DFT results

Q: What does DFT (PBEsol) give for HfGe2SiO8 in P2/m?
A: The D_calc is 6.817 g/cc, the average nearest-neighbor distance ⟨d_NN⟩ is 1.871 Å, the lattice parameter along the a axis is 4.444 Å, the lattice parameter b is 2.922 Å, the lattice parameter c is 9.002 Å and the lattice parameter β (conventional cell) is 90.26 degrees.

Task: estimate the r2SCAN meta-GGA result for SnCd3Se2Te2 in C2/m.
Answer: D_calc 6.772 g/cc, average nearest-neighbor distance ⟨d_NN⟩ 2.893 Å, lattice parameter along the a axis 13.97 Å, lattice parameter b 4.224 Å, lattice parameter c 7.333 Å and lattice parameter β (conventional cell) 99.87 degrees

Q: What does DFT-LDA give for BaCaSn2O6 in Pm, no. 6?
A: The D_calc is 6.347 g/cc, the average nearest-neighbor distance ⟨d_NN⟩ is 2.139 Å, the lattice parameter along the a axis is 4.063 Å, the lattice parameter b is 5.731 Å, the lattice parameter c is 5.740 Å and the lattice parameter β (conventional cell) is 90.72 degrees.

Q: What does DFT (PBE) give for cubic Rb2SiF6 (+0.5% uniaxial deformation along [001])?
A: The D_calc is 3.219 g/cc, the average nearest-neighbor distance ⟨d_NN⟩ is 2.022 Å, the shortest Rb–X distance (X in the first shell) is 3.083 Å, the maximum first-shell bond length around rubidium is 3.091 Å and the mean strain normal to the load axis is -0.150 %.
In experiments on unstrained Rb2SiF6 (Fm-3m), the density is 3.33 g/cm³.

Q: What does r2SCAN meta-GGA give for Ti2AlN3 in C2/m, no. 12?
A: The D_calc is 4.976 g/cc, the average nearest-neighbor distance ⟨d_NN⟩ is 2.032 Å, the lattice parameter along the a axis is 9.362 Å, the lattice parameter b is 4.181 Å, the lattice parameter c is 5.912 Å and the lattice parameter β (conventional cell) is 108.2 degrees.

Q: What does DFT (PBEsol) give for RbKAs2F12 in P-1, no. 2?
A: The D_calc is 3.435 g/cc, the average nearest-neighbor distance ⟨d_NN⟩ is 1.902 Å, the lattice parameter along the a axis is 5.000 Å, the lattice parameter b is 5.003 Å, the lattice parameter c is 10.03 Å and the mean distance d_avg of the 12 nearest atoms from the Rb site is 3.030 Å.

Task: estimate the DFT-LDA result for KRbGe2O3 in R-3m, no. 166.
Answer: D_calc 4.083 g/cc, average nearest-neighbor distance ⟨d_NN⟩ 2.142 Å, lattice parameter along the a axis 5.591 Å, lattice parameter c 14.32 Å and mean distance d_avg of the 3 nearest atoms from the Ge site 1.864 Å

Q: What does DFT (PBEsol) give for Pb4Te3Se in Pm-3m, no. 221?
A: The D_calc is 8.344 g/cc, the average nearest-neighbor distance ⟨d_NN⟩ is 3.178 Å, the lattice parameter along the a axis is 6.357 Å and the mean distance d_avg of the 6 nearest atoms from the Pb site is 3.178 Å.

Q: What does rev-vdW-DF2 give for BN in F-43m, no. 216?
A: The D_calc is 3.474 g/cc, the average nearest-neighbor distance ⟨d_NN⟩ is 1.568 Å, the lattice parameter along the a axis is 3.620 Å and the closest interatomic contact involving boron is 1.568 Å.
In the lab, BN (F-43m) shows a density of 3400 kg/m³ (cubic) and a = 3.616 Å (c-BN, 298 K, X-ray structural analysis).

Task: estimate the DFT (PBE) result for WMn2Sn in Fm-3m, no. 225 (+2.4% (001) biaxial strain).
Answer: D_calc 11.77 g/cc, average nearest-neighbor distance ⟨d_NN⟩ 2.665 Å, shortest Mn–X distance (X in the first shell) 2.665 Å, maximum first-shell bond length around manganese 2.665 Å and ε_⊥ (normal to the (001) plane) -1.853 %

Task: estimate the DFT (PBEsol) result for KInHf2Se6 in Amm2, no. 38 (under 6 GPa pressure).
Answer: D_calc 6.787 g/cc, average nearest-neighbor distance ⟨d_NN⟩ 2.614 Å, shortest In–X distance (X in the first shell) 2.657 Å, maximum first-shell bond length around indium 2.738 Å and ΔV/V_0 -14.04 %

Q: What does DFT (PBEsol) give for SrBi3 in Pm-3m, no. 221 (remark: doubtful)?
A: The D_calc is 9.566 g/cc.

Task: estimate the DFT (PBEsol) result for bcc Sr.
Answer: D_calc 2.848 g/cc, average nearest-neighbor distance ⟨d_NN⟩ 4.049 Å, lattice parameter along the a axis 4.675 Å and mean distance d_avg of the 8 nearest atoms from the Sr site 4.049 Å
When Sr (Im-3m) is measured, the density is 2.52 g/cm³ (γ, bcc, high-temperature phase, actual measurement temperature unclear) and a = 4.87 Å (β, bcc, phase stable above 547 C).

Q: What does r2SCAN meta-GGA give for Cd2Mg3S3Se2 in R3m, no. 160?
A: The D_calc is 3.654 g/cc, the average nearest-neighbor distance ⟨d_NN⟩ is 2.485 Å, the lattice parameter along the a axis is 4.153 Å, the lattice parameter c is 50.39 Å and the mean distance d_avg of the 4 nearest atoms from the Mg site is 2.509 Å.

Task: estimate the DFT (PBEsol) result for YSc2InP4 in I4/mmm, no. 139.
Answer: D_calc 4.344 g/cc, average nearest-neighbor distance ⟨d_NN⟩ 2.700 Å, lattice parameter along the a axis 5.429 Å, lattice parameter c 10.83 Å and mean distance d_avg of the 6 nearest atoms from the P site 2.712 Å

Task: estimate the DFT (PBEsol) result for RbPbI2Br in P4/mmm, no. 123.
Answer: D_calc 4.535 g/cc, average nearest-neighbor distance ⟨d_NN⟩ 3.278 Å, lattice parameter along the a axis 6.267 Å, lattice parameter c 5.840 Å and closest interatomic contact involving lead 2.920 Å